DFT results

GW (G₀W₀@r2SCAN) gives GeSe2 in P21/c (on the lattice of SiSe2) a theoretical VBM–CBM gap of 2.8 eV. When unstrained GeSe2 (amorphous) is measured, the optical gap is 2.1 eV (298 K).
DFT (LDA) predicts that rubidium trichloromanganate in Pm-3m has a theoretical VBM–CBM gap of 2.2 eV.
DFT-PBEsol gives BiHg2InSr in C2/m ((010) plane strained biaxially by -1%) a theoretical VBM–CBM gap of 0.0 eV.
TM predicts that Mg7Pt in Fm-3m has a theoretical VBM–CBM gap of 0.0 eV.